With DFT-PBE, we obtain for In$_{4}$AlP$_{4}$Bi (Cm) a ΔH$_{f}$ of -0.2 eV atom⁻¹. With DFT (LDA), we obtain for BN (Fmm2) a ΔH$_{f}$ of -1.6 eV atom⁻¹. As measured, BN (phase not stated) has a formation enthalpy of -1.32 eV/atom (powder, 298 K, combustion calorimetry). Calculations on Ge$_{2}$In$_{2}$STe$_{4}$ (Cm) with SevenNet-l3i5 (machine-learned potential) yield a ΔH$_{f}$ of -0.2 eV atom⁻¹. With PW91, we obtain for LuTlSSe (R3m) (remark: doubtful: it includes the strain energy of another functional's geometry) a ΔH$_{f}$ of -1.4 eV atom⁻¹. Calculations on a two-dimensional crystal of MoSnS$_{2}$Se$_{2}$ with DFT-PBEsol yield a ΔH$_{f}$ of -0.4 eV atom⁻¹. Calculations on NbTiCN (Cm) with optB86b-vdW (remark: doubtful: it includes the strain energy of another functional's geometry) yield a ΔH$_{f}$ of -1.2 eV atom⁻¹. With DFT-PBEsol, we obtain for PbSi$_{5}$C$_{5}$Sn (Cm) a ΔH$_{f}$ of 0.4 eV atom⁻¹. With RPBE, we obtain for Ag$_{4}$GeCS$_{6}$ (Cm) a ΔH$_{f}$ of 0.0 eV atom⁻¹. Calculations on ordered Mg$_{0.5}$Zn$_{0.5}$S$_{0.75}$Se$_{0.25}$ (P3m1) with WC (remark: doubtful: it includes the strain energy of another functional's geometry) yield a ΔH$_{f}$ of -1.0 eV atom⁻¹. With PET-OMat-S (machine-learned potential), we obtain for RuCo$_{2}$NiSi$_{8}$ (Pmmm) a ΔH$_{f}$ of -0.4 eV atom⁻¹. With MACE-MPA-0 (machine-learned potential), we obtain for ordered Ca$_{0.5}$Sr$_{0.5}$Hf$_{0.5}$Ti$_{0.5}$O$_{3}$ (F$\bar{4}$3m) a ΔH$_{f}$ of -3.4 eV atom⁻¹. With MACE-MPA-0 (machine-learned potential), we obtain for PtAu (Pm$\bar{3}$m) a ΔH$_{f}$ of 0.1 eV atom⁻¹. Calculations on CoSe (P6$_{3}$/mmc) with DFT-PBEsol yield a ΔH$_{f}$ of -0.2 eV atom⁻¹. When it is measured, the formation enthalpy is -14.6 kcal/mol (298 K). With SevenNet-0 (machine-learned potential), we obtain for SnGeSiS$_{6}$ (P2) a ΔH$_{f}$ of -0.2 eV atom⁻¹. With DFT (LDA), we obtain for HfSi$_{2}$O$_{6}$ (C222) a ΔH$_{f}$ of -3.3 eV atom⁻¹. With DFT-PBEsol, we obtain for MnHg2Ge2 (Fmmm) (remark: not the ground state) a ΔH$_{f}$ of 0.1 eV atom⁻¹. With DFT-PBEsol, we obtain for Ni$_{2}$Ag$_{3}$Cu$_{2}$Ga (Pmmm) (remark: doubtful: it includes the strain energy of another functional's geometry) a ΔH$_{f}$ of 0.0 eV atom⁻¹. Calculations on TaP (P$\bar{6}$m2) with SCAN yield a ΔH$_{f}$ of -0.9 eV atom⁻¹. With DFT (LDA), we obtain for MoCoNi$_{2}$ (F$\bar{4}$3m) (remark: doubtful: it includes the strain energy of another functional's geometry) a ΔH$_{f}$ of 0.1 eV atom⁻¹. With PET-OMat-S (machine-learned potential), we obtain for Nb$_2$W$_2$As$_3$P$_5$ (Cm) a ΔH$_{f}$ of -0.4 eV atom⁻¹. With PET-OMat-S (machine-learned potential), we obtain for ordered In$_{0.625}$Al$_{0.25}$Ga$_{0.125}$Se (C2) a ΔH$_{f}$ of -0.6 eV atom⁻¹. With SevenNet-0 (machine-learned potential), we obtain for Ba2GeO4 (Pnma) a ΔH$_{f}$ of -2.5 eV atom⁻¹. With PET-MAD-S 1.6 (machine-learned potential), we obtain for ordered Mg$_{0.5}$Hg$_{0.5}$S (P4/mmm) a ΔH$_{f}$ of -0.9 eV atom⁻¹. Calculations on ordered Cd$_{0.25}$Zn$_{0.75}$Te (P$\bar{4}$3m) with TPSS (remark: doubtful: it includes the strain energy of another functional's geometry) yield a ΔH$_{f}$ of -0.4 eV atom⁻¹.